DFT results

- YHg2Tl (space group P4/mmm, tetragonal): r²SCAN net moment 0.00 μB/atom
- TaNbTe2I2 (space group Imm2, orthorhombic): r²SCAN+rVV10 energy of formation -0.53 eV/atom
- CaTa2O6 (space group P-31m): r²SCAN calculated band gap 4.75 eV; vs expt.: CaTa2O6 (phase not stated): band gap = 4.0 eV
- BaPd2Sb2 (space group I4/mmm, tetragonal): r²SCAN net moment 0.00 μB/atom